First-principles data

* ZnInGaO4 (R3m, rhombohedral), Hf replacing In (Hf_In), ordered structure, +1 charge state: HSE nearest-neighbor Hf–O distance (6 O atoms) 2.10 angstrom, Hf–O bond-stretching force constant (6 nearest O neighbours) 4.6 eV/Å²